CaF2-type NiSi2, (111) slab, slab thickness = 12.4 Å / vdW-DF2 / density of states N(E) averaged over approximately E_F ± 0.2 eV 0.311 states/eV per atom
Co3Se4 (C2/m), (001) slab, slab thickness = 5.3 Å / LDA / density of states N(E) averaged over approximately E_F ± 0.2 eV 0.987 states/eV per atom / spin polarization near the Fermi level 2.02 % / largest atomic spin magnetic moment 0.314 μ_B
Ta2CS, (11-20) film, roughly 8 angstroms thick, using the ordered phase's crystallographic axes, outermost carbon atoms replaced by boron / PBEsol / density of states N(E) averaged over approximately E_F ± 0.2 eV 0.550 states/eV per atom
Nb2C (P-3m1), (10-10) slab, slab thickness = 10.9 Å / revPBE / density of states N(E) averaged over approximately E_F ± 0.2 eV 0.640 states/eV per atom
Co, (0001) film, about 14 Å thick, with Ag for the outermost Co / PBEsol / density of states N(E) averaged over approximately E_F ± 0.2 eV 0.770 states/eV per atom / spin polarization near the Fermi level -58.04 % / largest atomic spin magnetic moment 1.658 μ_B
monoclinic Fe3Se4, (010) slab, slab thickness = 6.8 Å / PBE / density of states N(E) averaged over approximately E_F ± 0.2 eV 0.690 states/eV per atom / spin polarization near the Fermi level -7.18 % / largest atomic spin magnetic moment 2.063 μ_B
B2 RuZr (Pm-3m), (110) slab, slab thickness = 13.7 Å / PBEsol / density of states N(E) averaged over approximately E_F ± 0.2 eV 0.618 states/eV per atom
ZnSiP2 (P3m1) / MS2 / density of states N(E) averaged over approximately E_F ± 0.2 eV 0.153 states/eV per atom / average electron speed at the Fermi level 3.324 10⁵ m/s
ZrWTe8 (P422) / PBEsol / density of states N(E) averaged over approximately E_F ± 0.2 eV 0.278 states/eV per atom
PdNiAu2 (P4/mmm), (110) surface, 8.3 Å film / PBE (remark: doubtful) / density of states N(E) averaged over approximately E_F ± 0.2 eV 1.289 states/eV per atom
HfWO4 (Cmmm) / PBE / density of states N(E) averaged over approximately E_F ± 0.2 eV 0.722 states/eV per atom
Li2AuAlAs2 (R3m) / PBEsol / density of states N(E) averaged over approximately E_F ± 0.2 eV 0.111 states/eV per atom
MgIn2 (C2/m), (010) slab, slab thickness = 8.7 Å / PBEsol / density of states N(E) averaged over approximately E_F ± 0.2 eV 0.517 states/eV per atom
ZrTiSi4 (F222), (110) slab, slab thickness = 8.5 Å / LDA / density of states N(E) averaged over approximately E_F ± 0.2 eV 0.619 states/eV per atom
Ru, (10-10) film, around 9 Å in thickness / LDA / density of states N(E) averaged over approximately E_F ± 0.2 eV 1.252 states/eV per atom
TaWN2 (P-6m2), (11-20) surface, 8.7 Å film / LDA / density of states N(E) averaged over approximately E_F ± 0.2 eV 0.362 states/eV per atom